DFT results

CaAl2Si2-type BaCd₂As₂
functional: derived from a search for surface states (r²SCAN+rVV10)
surface-to-bulk band gap ratio (semilocal DFT): 100 %

ZnGaAlO₄ (zinc gallium aluminum oxide) (Imma)
functional: derived from a search for surface states (r²SCAN)
remark: may differ on a face or cut of like energy
surface-to-bulk band gap ratio (semilocal DFT): 79 %

cubic perovskite barium tin oxide
functional: derived from a search for surface states (r²SCAN)
surface-to-bulk band gap ratio (semilocal DFT): 35 %

SrLa₂O₄ (strontium lanthanum oxide) (Fd-3m)
functional: derived from a search for surface states (r²SCAN)
surface-to-bulk band gap ratio (semilocal DFT): 76 %